{"compound": "CH₂CHCHCHCHCH ring adsorbed on Ir(111)", "method": "optB88-vdW//rev-vdW-DF2", "remark": "the same calculation in rev-vdW-DF2 missed its lab check", "formation energy referenced to gas-phase CH₄ and H₂ [eV]": 4.18}
{"compound": "CNH₂ on Co(0001)", "method": "r2SCAN+rVV10//rev-vdW-DF2", "remark": "the same calculation in rev-vdW-DF2 missed its lab check", "E_form (ref. CH₄(g), NH₃(g), H₂(g)) [eV]": 1.48}
{"compound": "an interstitial O2 molecule in amorphous In-Ga-Zn oxide (In:Ga:Zn = 1:1:2)", "system": "at a site beside a void where it rests at charge 0 as a triplet O2 molecule, with O bonded to no metal, and O bonded to no metal, Fermi level at the conduction band minimum, against O2 gas", "method": "HISS", "remark": "a learned potential made the glass; not checked against measurements, and a related check on crystals missed; without dispersion; one site in one model", "energy required to form the defect in charge state 0 [eV]": 0.45, "energy required to form the defect in charge state -1 [eV]": -1.04, "energy required to form the defect in charge state -2 [eV]": -1.58}
{"compound": "CH₂C(ads) on NiAl(110) with Al/Ni termination", "method": "optB88-vdW//rev-vdW-DF2", "remark": "the same calculation in rev-vdW-DF2 missed its lab check", "formation energy referenced to gas-phase CH₄ and H₂ [eV]": 2.67}
{"compound": "Al(C2H5)Cp adsorbed on Al-terminated RuAl(100)", "method": "RPBE//rev-vdW-DF2", "remark": "the same calculation in rev-vdW-DF2 missed its lab check", "E_form (ref. Al(s), CH₄(g), H₂(g)) [eV]": 8.23}
{"compound": "one extra H2O molecule (intact or dissociated into two OH groups) in amorphous In-Ga-Zn-O (In:Ga:Zn = 1:3:2)", "system": "mean over sites beside voids, Fermi level at the conduction band minimum, against water vapour", "method": "HSE06 (relaxed in HSE06)", "remark": "a learned potential made the glass; not checked against measurements, and a related check on crystals missed; without dispersion", "formation energy (charge 0, as two hydroxyls) [eV]": -0.77, "formation energy (charge 0, as a whole molecule) [eV]": -0.28}
{"compound": "Rh(CH₂CHCCH₂) on Rh(111)", "method": "RPBE//rev-vdW-DF2", "remark": "the same calculation in rev-vdW-DF2 missed its lab check", "E_form (ref. Rh(s), CH₄(g), H₂(g)) [eV]": 5.77}
{"compound": "interstitial H near the a-Al₂O₃/a-InGaZn₄O₇ interface", "system": "z = 6.9 Å into a-InGaZn₄O₇ (z = 0 at interface 2), nearest bonded atoms 1 O at q = +1, 1 In and 1 Zn at q = -1, εF = ε_VBM of a-InGaZn₄O₇, μ set by molecular H₂", "method": "r2SCAN", "remark": "one site in one model; not checked against measurements", "formation energy of the -1 charge state [eV]": 1.88}
{"compound": "Ir(cyclo[CH2CH2CHCHCH2CHCHCH]) adsorbed on Al/Ir-terminated IrAl(110)", "method": "optB88-vdW//rev-vdW-DF2", "remark": "the same calculation in rev-vdW-DF2 missed its lab check", "E_form (ref. Ir(s), CH₄(g), H₂(g)) [eV]": 7.41}
{"compound": "atomic Si adsorbed on Si-terminated tetragonal MoSi2(112) precovered with 16.9 Si per nm²", "system": "1.24 nm² cell", "method": "rev-vdW-DF2", "remark": "this method missed its lab check on clean surfaces; the surface itself rearranges; the layer rearranges into a lower form than its reference", "formation energy referenced to gas-phase SiH₄ and H₂ [eV]": -0.10, "weakening of adsorption relative to the clean surface (positive if weaker) [eV]": 0.08}
{"compound": "Cl on O's site in amorphous InGaZnO4 (cooled at 3 K/ps)", "system": "mean over sites, Fermi level at the conduction band minimum, against ½Cl2 and ½O2", "method": "HSE06", "remark": "a learned potential made the glass; not checked against measurements", "energy required to form the defect in charge state +1 [eV]": 1.85}
{"compound": "SiF2CH3 adsorbed on Co/Si-terminated CoSi(100)", "method": "optB88-vdW//rev-vdW-DF2", "remark": "the same calculation in rev-vdW-DF2 missed its lab check", "formation energy w.r.t. CH₄(g) + SiH₄(g) + HF(g) + H₂(g) [eV]": -3.51}